With r²SCAN with semicore states, we obtain for an O atom (bonded to 2 In and 1 Zn at 1.91 to 2.10 Å) in glassy InGaZnO4 (no defects, quench #6) (remark: such values missed their lab check; a learned potential made the glass) a quadrupole coupling C_Q of ¹⁷O of 5.43 MHz.
Calculations on an O atom (bonded to 2 In and 1 Ga at 1.92 to 2.11 Å) in In-Ga-Zn oxide (amorphous, 2:1:1 metal atomic ratio) (no defects, quench #4) with LAK on r²SCAN geometries (remark: such values missed their lab check; a learned potential made the glass) yield a quadrupole coupling C_Q of ¹⁷O of 4.27 MHz.